Simulation summary

Compound, Space group, System, Functional, Remark, Result
Ge–Si bond cleavage in Ge(SiH3)(OH)2-SiH3 (a cluster model of SiGe) by F⁻ in aqueous solution, -, "no further explicit waters, etchant at 1 mol/L, associative path", r²SCAN-D4/SMD//B3LYP-D4, "this method missed its lab check; with so few waters the separated reactants lie too high, so the etchant seems too reactive", "free energy of the pre-reaction complex with respect to the isolated reactants at 25 °C -34.1 kJ/mol; G_rel of the 1st TS (forming Ge–F bond, 25 °C, zero at separated reactants) -21.6 kJ/mol; relative free energy ΔG of the adduct IM1 at 25 °C (separated reactants taken as zero) -39.6 kJ/mol; G_rel(TS2) at 25 °C (Ge–Si bond rupture, isolated reactants = 0) 34.8 kJ/mol; Gibbs energy of the 2nd intermediate with respect to the infinitely separated reactants at 25 °C (bond ruptured, new group attached to the centre) 28.4 kJ/mol; Gibbs energy ΔG of transition state 3 (hydrogen transfer step) with respect to infinitely separated reactants at 25 °C 29.3 kJ/mol"
sapphire (alumina), -, "interstitial C, charge 0, atom: O with 1 C at 1.31 Å and 2 Al at 1.78 to 2.20 Å, 1.3 Å from the defect", PBEsol ΔSCF on r²SCAN geometries, such values missed their lab check, O 1s BE shift vs. pristine crystal 0.60 eV
"freestanding HfO2 membrane with (100) faces and 6 cation layers, derived from the antipolar orthorhombic Pbca polymorph", -, "planes indexed in a 10.0 Å × 5.2 Å × 5.0 Å cell, peroxide-type O adatom coverage of 1 per 26 Å² cell on each face", r²SCAN+rVV10, not checked against measurements, "CN_eff (cation layer 1 from the surface, two-face average) 6.0; CN_eff (cation layer 2 from the surface, two-face average) 6.2; CN_eff (cation layer 3 from the surface, two-face average) 6.9"
amorphous Ga-Zn oxide (Ga:Zn = 2:1), -, "Zn atom (neighbours O at 1.92, 1.97, 2.01 and 2.45 Å; nearest metal Zn at 2.93 Å; 3.8 Å from the defect) at an O vacancy holding one H (charge 0; as H on metal; the missing O was bonded to 2 Ga and 1 Zn; nearest metals Zn at 1.8 Å, Ga at 1.8 Å, Ga at 2.4 Å, Ga at 3.0 Å and Ga at 3.3 Å)", LAK on r²SCAN geometries, a learned potential made the glass; this form is never the stable one in HSE06, s-projected atomic spin population (PAW sphere) -0.004 electrons; p-orbital spin population in the atom's PAW sphere -0.003 electrons; nd↑ − nd↓ in the atom's PAW sphere 0.001 electrons
"freestanding ZrO2 membrane with (100) faces and 6 cation layers, derived from the antipolar orthorhombic Pbca polymorph", -, "Miller indices referred to a 10.1 × 5.3 × 5.1 Å cell, NH substituted for O, 2 per 27 Å² surface cell on each side", r²SCAN on r²SCAN+rVV10 geometries, not checked against measurements, "surface energy per unit area (mean of both faces, relative to the crystal and free NH3 and H2O at 0 K) 3.02 J m⁻²; energy with respect to the bulk monoclinic (P21/c) phase and isolated NH3 and H2O molecules at 0 K 880.2 meV per cation; E(parent bulk) − E(monoclinic P21/c bulk) 39.8 meV per cation; ΔE per O → NH substitution vs. the bare slab (NH3 in, H2O out, negative if favorable) 0.953 eV"
reaction Ru(PhEt)(chd)* → Ru(cyclo[CH2CHCHCHCHCH])(PhEt)* + H* on Ru(0001) precovered with 10.1 H per nm², -, "1.59 nm² cell, PhEt: ethylbenzene, chd: 1,3-cyclohexadiene", r²SCAN+rVV10//rev-vdW-DF2, the same calculation in rev-vdW-DF2 missed its lab check on clean surfaces' barriers; the search may have missed a lower arrangement of the layer, activation barrier relative to the adsorbed reactant 1.35 eV; ΔETS relative to the clean surface (gas-phase reference for both) 0.38 eV
Si dangling bond back-bonded to two O atoms and one Si atom near the SiO2/Si0.75Ge0.25(110) interface (Si0.75Ge0.25 strained to Si), -, "1.4 Å into the amorphous SiO2 from interface 1, total charge 0, reaction: Si• + HCl → Si-Cl + H", LC-ωPBE, one path at one site in one model; not checked against measurements, relative energy of the initial state (zero: separated neutral dangling bond and HCl gas molecule) 0.66 eV; transition-state energy relative to the isolated neutral dangling bond and gas-phase HCl 1.52 eV; energy change from the isolated neutral dangling bond and gaseous HCl to the final state 0.44 eV; E(separated products) − E(separated reactants) 0.34 eV
Mg in place of one Mo atom 0.7 Å below the stepped Mo(321) surface, -, -, rev-vdW-DF2, this method missed its lab check on pure metals, energy to replace one molybdenum atom with magnesium using the elemental solids as reservoirs -0.45 eV; E_segr from a like site at 4.0 Å depth to this site (negative if exothermic) -1.23 eV
the gas-phase reaction AlCl2(OCH2CF3) → AlCl2 + OCH2CF3, -, -, PBE0-D3(BJ), -, length of the Al-O bond to the dissociating ligand before dissociation 1.719 Å; total Mayer-Wiberg bond order to the leaving ligand 0.64; relaxed bond force constant k_relaxed for the bond that dissociates 346 N/m; sum of Bader atomic charges over the leaving ligand in the reactant -0.85 e; De (frozen fragment geometries) 498 kJ/mol
"amorphous multicomponent oxide with In, Ga and Zn cations in a mole ratio of 1:3:2", -, "Zn atom (bonded to 5 O; 3.18 Å from the defect) at interstitial H (charge -1; as H on metal; nearest metals In at 1.8 Å, Zn at 2.0 Å, In at 2.8 Å, Ga at 2.9 Å and Zn at 3.2 Å)", DFT (r2SCAN), such values missed their lab check; a learned potential made the glass; usually not the lowest form at this charge, C_Q(⁶⁷Zn) -22.2 MHz; electric field gradient asymmetry parameter 0.89
silicon carbide, "F-43m, #216", "cleavage fracture on (110) planes, both surfaces Si–C terminated, initial interplanar distance 1.54 Å at the cleavage plane", PBEsol on rescaled r²SCAN geometries, not checked against measurements, "ideal work of separation to form two surfaces relaxed with (1×1) periodicity 6.28 J m⁻²; unrelaxed work of separation (both surfaces combined) 7.81 J m⁻²; peak cohesive stress in unrelaxed cleavage, approximated by the stress at r2SCAN's peak-stress opening 55.8 GPa"
"a-InGaZnO4 (low density, 5.24 g/cc)", -, "Zn atom (bonded to 4 O; to 5 O without the defect; 3.47 Å from the defect) at an O vacancy (charge +2; the missing O was bonded to 2 Ga and 2 Zn; nearest metals Zn at 1.8 Å, Zn at 2.5 Å, Ga at 2.5 Å, Ga at 2.6 Å and Zn at 3.5 Å)", DFT (r2SCAN), "not checked against measurements; a learned potential made the glass; includes a lasting rearrangement of the glass; without the cell's charged background, about 0.2 eV higher per unit of positive charge; with the core hole its sign may differ", "initial-state ΔBE(Zn 1s) vs. the Zn mean in the defect-free film -0.59 eV; Zn 1s binding energy shift without final-state effects, relative to the same atom in the absence of the defect -0.26 eV"